We ran GGA-PBEsol on tetragonal WCrO6 in P4cc and found that its V/N is 12.4 Å³ per atom.